First-principles data

At the PBEsol level, a neutral Rh vacancy (site 2 of 5) in Rh14CuAl (P4/mmm) (supercell of 32 atoms) shows an average DOS within approximately ±0.4 eV of the Fermi level of 1.315 states/eV per atom. According to MACE-MPA-0 (machine-learned potential), Yb2Ni4AsP3 (Amm2) has an arithmetic mean of the Voigt and Reuss shear moduli of 59.05 GPa, a Hill-averaged Young's modulus of 151.7 GPa, an ω_max(Γ) of the simulation cell of 357.5 cm-1, an enthalpy of mixing ΔH_mix from the I4/mmm end members YbNi2P2 and YbNi2As2 of 4.239 meV/atom, a Voigt-Reuss-Hill Poisson ratio ν_VRH of 0.284 and a polycrystalline longitudinal sound velocity of 4.794 km/s. At the MACE-MPA-0 (machine-learned potential) level, Cl on the O site in α-lead(IV) oxide (1 of 16 replaced) shows an energy of substitution of 0.72 eV. At the PBEsol level, a neutral Cs vacancy (site 1 of 2) in CsC (P31m) (36-atom cell) shows a mean outward NN displacement Δr around the defect of 0.271 Å and a greatest distance moved by any host atom of 0.931 Å. According to LDA, a La3Fe2B2N3(100) slab (I4/mmm) (film thickness 3.6 Å) has a magnetic moment of 0.50 μB/atom. At the HSE06 level, Na2Tl6TeBr7 (Cm) (middle impurity pair) (remark: doubtful) shows a theoretical maximum gap around the Fermi energy of 1.411 eV. According to r2SCAN, the (100) surface of Nb2Pd (I4/mcm) (9.5 Å film) has an electron work function of 4.13 eV. At the MS1 level, a Pb2CdSeTe2(11-20) slab (P3m1) (film thickness 10.9 Å) shows an electron affinity of 3.79 eV. At the HISS level, an Ir2AuZn3(110) slab (P4/mmm) (film thickness 8.7 Å) shows an electron work function of 5.00 eV. At the PET-OMat-S (machine-learned potential) level, an InGa3AlP5(010) slab (Cm) (film thickness 7.8 Å) shows a surface formation energy of 0.71 J m-2. According to HSE06, a Ta3Mo(010) slab (Immm) (film thickness 6.9 Å) (remark: doubtful) has an average DOS within approximately ±0.2 eV of the Fermi level of 0.916 states/eV per atom. At the HISS level, the (100) surface of TlHBr2 (I4/mcm) (3.7 Å film) shows a theoretical minimum direct band gap of 4.295 eV.